Calculated properties

crystal  space group  system  theory  remark  log₁₀ Keq for the pairing reaction X + Y ⇌ XY at 100 °C (dilute limit, concentrations normalized per host atom)  log₁₀ Keq for the pairing reaction X + Y ⇌ XY at 400 °C (dilute limit, concentrations normalized per host atom)
NiSi  Pnma, #62  O–O complex, with each O sitting off-centre in its own Ni vacancy,, MnP-type, supercell with 96 lattice sites  RPBE on rescaled r2SCAN geometries  not checked against measurements; may include binding to the vacancy beside O; the two sharing one site, which wasn't tried, may be lower; only an order of magnitude, with no vibrational entropy  20.2  11.4